Computed values

Crystal  Space group  Case  Functional  Remark  Top optical phonon [cm-1]
As1 Ga2 In2 P2 Sb1  P2  +2% equibiaxial strain in (100), other strain components zero  DFT-r2SCAN  without LO-TO splitting  297